Calculated properties

| crystal | symmetry | functional | result |
|---|---|---|---|
| In4AsP3 | Pmn21 | DFT-HSE06 | computed smallest direct band-gap energy Eg,dir 1.22 eV |
| tetragonal FeMn₈Ge₇N₁₆ | I4̄, tetragonal | DFT-r2SCAN | volume per atom 12 Å3/atom |